Simulation summary

| compound | functional | remark | Zn_Cu–V_Cu pair migration barrier along [001] [eV] | Zn_Cu–V_Cu pair migration barrier along [2$\bar{3}$0] [eV] | E$_m$^[001] (Zn interstitial/interstitialcy) [eV] |
|---|---|---|---|---|---|
| Zn diffusion along the Σ13 (320)[001] symmetric tilt grain boundary in fcc Cu | DFT (PBEsol) | the same calculation in r2SCAN missed its lab check | 0.64 | 1.32 | 0.97 |